Formula  Space group  Theory  Remark  ΔH_mix relative to Nb5Te4 (I4/m) and Ta5Te4 (I4/m) [meV/atom]
Ta4NbTe4  I4/m  HSE12s  doubtful: the cell and its end members may not have kept one structure  22.05